First-principles data

We ran r2SCAN on Y8As3S4 [C2/m] and found that its NN Y–S separation is 2.77 Å and its NN Y–As separation is 2.81 Å. When K4NaCuO2Se [P4/mmm, tetragonal] is calculated with r2SCAN+rVV10, the NN Cu–O separation is 1.78 Å, the NN Na–O separation is 2.24 Å, the NN K–O separation is 2.67 Å and the NN K–Se separation is 3.35 Å. We ran r2SCAN on Li2PtAl [F-43m] and found that its NN Li–Al separation is 2.60 Å, its first-neighbor distance r(Li–Li) is 2.60 Å and its NN Li–Pt separation is 2.60 Å. We ran r2SCAN+U+rVV10 on K4NaMn3Br12 [Im-3m, cubic] and found that its NN Mn–Br separation is 2.53 Å, its NN Na–Br separation is 2.78 Å and its NN K–Br separation is 3.76 Å.